Computed values

crystal; symmetry; theory; remark; result
rocksalt yttrium monosulfide; Fm-3m, cubic; LDA; without LO-TO splitting; highest zone-center phonon frequency 311 cm⁻¹
Cu2Cd2MgO5; Cm, monoclinic; PET-OMat-S (machine-learned potential); not the ground state; volume 13 Å³ per atom